Task: estimate the PBEsol on r²SCAN+rVV10 geometries result for a slab model of the tetragonal ZrO2 (110) surface (P42/nmc, free-standing, 2 cation layers) (indexing cell: 3.6 × 3.6 × 5.2 Å, surface substitution: O → 2 F, count on each face: 2 per 26 Å² cell) (remark: not checked against measurements; the film left that phase as it relaxed, and what it became depends on the search; the bare film was held to its symmetry).
Answer: energy change from the bare film (per O replaced by 2 F, taking up HF and giving off H2O, negative if favorable) -3.228 eV

Q: What does LDA on r²SCAN+rVV10 geometries give for a slab model of the orthorhombic Pca21 Hf0.5Zr0.5O2 (011) surface (free-standing, 8 cation layers) (polar axis c, Hf and Zr in alternate planes, with 1 × (O²⁻ added on the positive face and O²⁻ taken off on the negative face) per 37 Å² cell) (remark: not checked against measurements; includes the effect of the field from its faces' net charge; it may have no barrier to the lower form; rough, as the bare film leaves this phase; only metastable)?
A: The energy change from the bare film (per pair of charges put on the faces, negative if favorable) is 1.831 eV.